DFT results

1. VSnS2Se2 (space group C2/m, no. 12), nanosheet, 2-layer stack: vdW-DF2 vacuum work function 5.92 eV
2. LiPd, thin film exposing the (11-20) face, with a thickness of about 10 Å: LDA vacuum work function 3.72 eV